Simulation summary

- tetragonal Co4Nb3Ta (P4/mmm): r2SCAN meta-GGA single-crystal elastic constant C33 305.9 GPa, single-crystal elastic constant C44 98.69 GPa, maximum site-projected spin moment 1.694 μ_B, Poisson's ratio (Voigt–Reuss–Hill average) 0.308, longitudinal wave velocity of the polycrystalline aggregate 5.713 km s⁻¹, transverse wave speed c_T in a polycrystalline solid 3.011 km s⁻¹
- trigonal Cl6CsIrMg (P312): r2SCAN meta-GGA single-crystal elastic constant C33 27.93 GPa, single-crystal elastic constant C44 6.71 GPa, Poisson's ratio (Voigt–Reuss–Hill average) 0.307, longitudinal wave velocity of the polycrystalline aggregate 3.094 km s⁻¹, transverse wave speed c_T in a polycrystalline solid 1.634 km s⁻¹, elastic Debye temperature θ_D 174.7 K
- Ni6HfGe4 (P-6m2): DFT (PBEsol) single-crystal elastic constant C33 267.8 GPa, single-crystal elastic constant C44 78.14 GPa, Poisson's ratio (Voigt–Reuss–Hill average) 0.350, longitudinal wave velocity of the polycrystalline aggregate 5.270 km s⁻¹, transverse wave speed c_T in a polycrystalline solid 2.533 km s⁻¹, elastic Debye temperature θ_D 362.2 K
- tetragonal BaO4W (I41/amd): vdW-DF2 single-crystal elastic constant C33 121.1 GPa, single-crystal elastic constant C44 15.63 GPa, Poisson's ratio (Voigt–Reuss–Hill average) 0.385, longitudinal wave velocity of the polycrystalline aggregate 3.710 km s⁻¹, transverse wave speed c_T in a polycrystalline solid 1.604 km s⁻¹, elastic Debye temperature θ_D 197.4 K
- hexagonal As2CoRe (P63/mmc): r2SCAN meta-GGA single-crystal elastic constant C33 331.6 GPa, single-crystal elastic constant C44 135.0 GPa, Poisson's ratio (Voigt–Reuss–Hill average) 0.367
- tetragonal Au2GaTi (P4/mmm): DFT (PBEsol) single-crystal elastic constant C33 151.8 GPa, single-crystal elastic constant C44 -3.19 GPa, maximum site-projected spin moment 0.622 μ_B
- CuCd2ScTe4 (I-42m), on the lattice of CuCd2GaTe4: DFT (PBEsol) single-crystal elastic constant C33 65.67 GPa, single-crystal elastic constant C44 11.56 GPa, Poisson's ratio (Voigt–Reuss–Hill average) 0.429, longitudinal wave velocity of the polycrystalline aggregate 3.444 km s⁻¹, transverse wave speed c_T in a polycrystalline solid 1.214 km s⁻¹, elastic Debye temperature θ_D 131.9 K
- GaBN2 (R3m): DFT (PBEsol) single-crystal elastic constant C33 666.4 GPa, single-crystal elastic constant C44 120.6 GPa, Poisson's ratio (Voigt–Reuss–Hill average) 0.277, empirically estimated Vickers hardness 19.53 GPa, longitudinal wave velocity of the polycrystalline aggregate 8.923 km s⁻¹, transverse wave speed c_T in a polycrystalline solid 4.956 km s⁻¹
- tetragonal Co4GePd4Si3 (I4mm): DFT (PBEsol) single-crystal elastic constant C33 327.8 GPa, single-crystal elastic constant C44 64.59 GPa, Poisson's ratio (Voigt–Reuss–Hill average) 0.353, longitudinal wave velocity of the polycrystalline aggregate 5.758 km s⁻¹, transverse wave speed c_T in a polycrystalline solid 2.744 km s⁻¹, elastic Debye temperature θ_D 395.2 K
- tetragonal Al4As3InN2 (I-4m2): DFT (PBEsol) single-crystal elastic constant C33 101.4 GPa, single-crystal elastic constant C44 44.90 GPa, Poisson's ratio (Voigt–Reuss–Hill average) 0.341, empirically estimated Vickers hardness 5.129 GPa, longitudinal wave velocity of the polycrystalline aggregate 5.594 km s⁻¹, transverse wave speed c_T in a polycrystalline solid 2.749 km s⁻¹
- Sn5C4O (R-3m): DFT (PBEsol) single-crystal elastic constant C33 275.3 GPa, single-crystal elastic constant C44 31.64 GPa, Poisson's ratio (Voigt–Reuss–Hill average) 0.334, longitudinal wave velocity of the polycrystalline aggregate 5.106 km s⁻¹, transverse wave speed c_T in a polycrystalline solid 2.547 km s⁻¹, elastic Debye temperature θ_D 354.6 K
- trigonal AlCo2Ga2 (P-3m1): r2SCAN meta-GGA single-crystal elastic constant C33 349.1 GPa, single-crystal elastic constant C44 66.77 GPa, Poisson's ratio (Voigt–Reuss–Hill average) 0.279, longitudinal wave velocity of the polycrystalline aggregate 6.074 km s⁻¹, transverse wave speed c_T in a polycrystalline solid 3.365 km s⁻¹, elastic Debye temperature θ_D 470.9 K
- trigonal Mo3S7SeW (P3m1): r2SCAN+D3(BJ) single-crystal elastic constant C33 54.00 GPa, single-crystal elastic constant C44 16.82 GPa, Poisson's ratio (Voigt–Reuss–Hill average) 0.216
- kesterite Cu2S4SiZn: DFT (PBEsol) single-crystal elastic constant C33 121.6 GPa, single-crystal elastic constant C44 50.60 GPa, Poisson's ratio (Voigt–Reuss–Hill average) 0.318, longitudinal wave velocity of the polycrystalline aggregate 5.842 km s⁻¹, transverse wave speed c_T in a polycrystalline solid 3.021 km s⁻¹, elastic Debye temperature θ_D 387.1 K
- rhombohedral Al3Hf2Ni (R-3m): r2SCAN meta-GGA single-crystal elastic constant C33 284.9 GPa, single-crystal elastic constant C44 97.03 GPa, Poisson's ratio (Voigt–Reuss–Hill average) 0.214, longitudinal wave velocity of the polycrystalline aggregate 5.667 km s⁻¹, transverse wave speed c_T in a polycrystalline solid 3.420 km s⁻¹, elastic Debye temperature θ_D 445.9 K
- trigonal MgN2Zr (P3m1): DFT (PBEsol) single-crystal elastic constant C33 342.7 GPa, single-crystal elastic constant C44 27.09 GPa, Poisson's ratio (Voigt–Reuss–Hill average) 0.333, longitudinal wave velocity of the polycrystalline aggregate 7.422 km s⁻¹, transverse wave speed c_T in a polycrystalline solid 3.716 km s⁻¹, elastic Debye temperature θ_D 533.9 K
- trigonal BaGeO8V2 (P-3m1): r2SCAN meta-GGA single-crystal elastic constant C33 107.8 GPa, single-crystal elastic constant C44 34.52 GPa, Poisson's ratio (Voigt–Reuss–Hill average) 0.301, longitudinal wave velocity of the polycrystalline aggregate 5.826 km s⁻¹, transverse wave speed c_T in a polycrystalline solid 3.110 km s⁻¹, elastic Debye temperature θ_D 418.7 K
- Zr6RuIn2 (P-62m): DFT (PBEsol) single-crystal elastic constant C33 159.6 GPa, single-crystal elastic constant C44 47.65 GPa, Poisson's ratio (Voigt–Reuss–Hill average) 0.325, longitudinal wave velocity of the polycrystalline aggregate 4.692 km s⁻¹, transverse wave speed c_T in a polycrystalline solid 2.387 km s⁻¹, elastic Debye temperature θ_D 287.8 K
- MgIn2P2 (P63/mmc): DFT (PBEsol) single-crystal elastic constant C33 127.5 GPa, single-crystal elastic constant C44 25.15 GPa, Poisson's ratio (Voigt–Reuss–Hill average) 0.274, longitudinal wave velocity of the polycrystalline aggregate 4.758 km s⁻¹, transverse wave speed c_T in a polycrystalline solid 2.656 km s⁻¹, elastic Debye temperature θ_D 312.2 K
- tetragonal Cd3Mg2S5 (I-4m2), using the Mg2Cd3Se5 cell parameters: HSE06 hybrid DFT single-crystal elastic constant C33 48.80 GPa, single-crystal elastic constant C44 27.22 GPa, Poisson's ratio (Voigt–Reuss–Hill average) 0.227, longitudinal wave velocity of the polycrystalline aggregate 4.261 km s⁻¹, transverse wave speed c_T in a polycrystalline solid 2.533 km s⁻¹, elastic Debye temperature θ_D 275.3 K
- trigonal AsB6NP4 (P3m1): DFT (PBEsol) single-crystal elastic constant C33 493.3 GPa, single-crystal elastic constant C44 113.3 GPa, Poisson's ratio (Voigt–Reuss–Hill average) 0.264, empirically estimated Vickers hardness 14.84 GPa, longitudinal wave velocity of the polycrystalline aggregate 9.363 km s⁻¹, transverse wave speed c_T in a polycrystalline solid 5.301 km s⁻¹
- trigonal CNSi2V4 (P-3m1): HSE06 hybrid DFT single-crystal elastic constant C33 371.0 GPa, single-crystal elastic constant C44 203.8 GPa, Poisson's ratio (Voigt–Reuss–Hill average) 0.297, longitudinal wave velocity of the polycrystalline aggregate 8.409 km s⁻¹, transverse wave speed c_T in a polycrystalline solid 4.518 km s⁻¹, elastic Debye temperature θ_D 677.3 K
- Ba2HfO4 (I4/mmm): r2SCAN meta-GGA single-crystal elastic constant C33 200.5 GPa, single-crystal elastic constant C44 45.84 GPa, Poisson's ratio (Voigt–Reuss–Hill average) 0.279, longitudinal wave velocity of the polycrystalline aggregate 5.255 km s⁻¹, transverse wave speed c_T in a polycrystalline solid 2.911 km s⁻¹, elastic Debye temperature θ_D 377.6 K
- cubic Cl6Cs2CuSb: r2SCAN meta-GGA single-crystal elastic constant C33 42.28 GPa, single-crystal elastic constant C44 15.65 GPa, Poisson's ratio (Voigt–Reuss–Hill average) 0.365, longitudinal wave velocity of the polycrystalline aggregate 3.498 km s⁻¹, transverse wave speed c_T in a polycrystalline solid 1.611 km s⁻¹, elastic Debye temperature θ_D 177.9 K
- tetragonal ILuO (P4/nmm), using the NpOI cell parameters: r2SCAN+D3(BJ) single-crystal elastic constant C33 19.45 GPa, single-crystal elastic constant C44 8.33 GPa, Poisson's ratio (Voigt–Reuss–Hill average) 0.146
- rhombohedral CCu2Ta2 (R-3m): DFT (PBEsol) single-crystal elastic constant C33 263.9 GPa, single-crystal elastic constant C44 93.09 GPa, Poisson's ratio (Voigt–Reuss–Hill average) 0.320, longitudinal wave velocity of the polycrystalline aggregate 4.872 km s⁻¹, transverse wave speed c_T in a polycrystalline solid 2.505 km s⁻¹, elastic Debye temperature θ_D 352.1 K
- rhombohedral N8Ti3Y5 (R-3m): DFT (PBEsol) single-crystal elastic constant C33 411.5 GPa, single-crystal elastic constant C44 159.2 GPa, Poisson's ratio (Voigt–Reuss–Hill average) 0.211, longitudinal wave velocity of the polycrystalline aggregate 8.248 km s⁻¹, transverse wave speed c_T in a polycrystalline solid 4.994 km s⁻¹, elastic Debye temperature θ_D 714.7 K
- Ba2SrAlO (P4/mmm): r2SCAN meta-GGA single-crystal elastic constant C33 64.55 GPa, single-crystal elastic constant C44 26.03 GPa, Poisson's ratio (Voigt–Reuss–Hill average) 0.252, longitudinal wave velocity of the polycrystalline aggregate 3.890 km s⁻¹, transverse wave speed c_T in a polycrystalline solid 2.239 km s⁻¹, elastic Debye temperature θ_D 235.5 K
- hexagonal CN2Zn (P63/mmc): DFT (PBEsol) single-crystal elastic constant C33 414.2 GPa, single-crystal elastic constant C44 6.47 GPa, Poisson's ratio (Voigt–Reuss–Hill average) 0.393
- tetragonal Ag5Lu4Zr (P4/mmm): r2SCAN meta-GGA single-crystal elastic constant C33 111.6 GPa, single-crystal elastic constant C44 39.11 GPa, Poisson's ratio (Voigt–Reuss–Hill average) 0.348, longitudinal wave velocity of the polycrystalline aggregate 3.508 km s⁻¹, transverse wave speed c_T in a polycrystalline solid 1.694 km s⁻¹, elastic Debye temperature θ_D 203.2 K
- rhombohedral B2CZr (R-3m): r2SCAN meta-GGA single-crystal elastic constant C33 357.2 GPa, single-crystal elastic constant C44 58.84 GPa, Poisson's ratio (Voigt–Reuss–Hill average) 0.261, longitudinal wave velocity of the polycrystalline aggregate 8.463 km s⁻¹, transverse wave speed c_T in a polycrystalline solid 4.814 km s⁻¹, elastic Debye temperature θ_D 738.0 K
- Hf2RuAl3 (P63/mmc): DFT (PBEsol) single-crystal elastic constant C33 285.6 GPa, single-crystal elastic constant C44 110.0 GPa, Poisson's ratio (Voigt–Reuss–Hill average) 0.246, longitudinal wave velocity of the polycrystalline aggregate 5.532 km s⁻¹, transverse wave speed c_T in a polycrystalline solid 3.209 km s⁻¹, elastic Debye temperature θ_D 416.8 K